When the gas-phase dissociation CF3C≡CF → CF3 + C2F (parent molecule: tetrafluoropropyne) is calculated with B2GP-PLYP-D3(BJ)//ωB97X-D3(BJ) (remark: not checked against measurements), the bond strength (BDE, 0 K) is 5.40 eV.
When the gas-phase dissociation GaMe(nBu) → GaMe + nBu is calculated with ωB97M-V//ωB97X-D3(BJ) (remark: not checked against measurements), the bond strength (BDE, 0 K) is 1.19 eV.
We ran r²SCAN-D4//ωB97X-D3(BJ) on the gas-phase dissociation ZnMeCl → ZnCl + CH3 (remark: not checked against measurements) and found that its bond strength (BDE, 0 K) is 3.01 eV.
When the gas-phase dissociation S2F2 → SF + SF (parent molecule: disulfur difluoride) is calculated with r²SCAN-D4//ωB97X-D3(BJ) (remark: not checked against measurements), the bond strength (BDE, 0 K) is 3.54 eV.
We ran CCSD(T)//ωB97X-D3(BJ) on the gas-phase dissociation Ru(CNMe) → Ru + CNMe (CNMe: methyl isocyanide) (remark: not checked against measurements; some of this molecule's thresholds have a large triples correction; an atom's spin-orbit lowering may be too small) and found that its bond strength (BDE, 0 K) is 1.76 eV.
We ran B2GP-PLYP-D3(BJ)//ωB97X-D3(BJ) on the gas-phase dissociation PtF6 → PtF5 + F (remark: not checked against measurements) and found that its bond strength (BDE, 0 K) is 2.23 eV.
When the gas-phase dissociation Hacac → CH3C(O)CHC(CH2)OH + H (parent molecule: acetylacetone (enol)) is calculated with PBE0-D3(BJ)//ωB97X-D3(BJ) (remark: not checked against measurements), the bond strength (BDE, 0 K) is 3.74 eV.
When the gas-phase dissociation AsCl2(OtBu) → AsCl2 + OtBu is calculated with PBE0-D3(BJ)//ωB97X-D3(BJ) (remark: not checked against measurements), the bond strength (BDE, 0 K) is 2.98 eV.
When GaH(OH)2 → GaH(OH) + OH (gas phase) is calculated with ωB97M-V//ωB97X-D3(BJ) (remark: not checked against measurements), the bond strength (BDE, 0 K) is 4.43 eV.
When the gas-phase dissociation YCl2(NHMe) → YCl2 + NHMe is calculated with B2GP-PLYP-D3(BJ)//ωB97X-D3(BJ) (remark: not checked against measurements), the bond strength (BDE, 0 K) is 3.97 eV.
When the gas-phase dissociation As(NMe2)3 → As(NMe2)2 + NMe2 is calculated with r²SCAN-D4//ωB97X-D3(BJ) (remark: not checked against measurements), the bond strength (BDE, 0 K) is 2.15 eV.
When Si(O)H(OH) → Si(O)H + OH (gas phase) is calculated with ωB97M-V//ωB97X-D3(BJ) (remark: not checked against measurements), the bond strength (BDE, 0 K) is 5.42 eV.
When the gas-phase dissociation BMe2(NMe2) → BMe2 + NMe2 is calculated with PBE0-D3(BJ)//ωB97X-D3(BJ) (remark: not checked against measurements), the bond strength (BDE, 0 K) is 5.08 eV.
When the gas-phase dissociation AlH3(NCMe) → AlH3 + MeCN (NCMe: acetonitrile) is calculated with ωB97M-V//ωB97X-D3(BJ) (remark: not checked against measurements), the bond strength (BDE, 0 K) is 0.85 eV.
We ran ωB97M-V//ωB97X-D3(BJ) on the gas-phase dissociation Hf(OtBu)3 → Hf(OtBu)2 + OtBu (remark: not checked against measurements) and found that its bond strength (BDE, 0 K) is 4.88 eV.
When the gas-phase dissociation SnCl2(OMe) → SnCl2 + OCH3 is calculated with ωB97M-V//ωB97X-D3(BJ) (remark: not checked against measurements), the bond strength (BDE, 0 K) is 1.26 eV.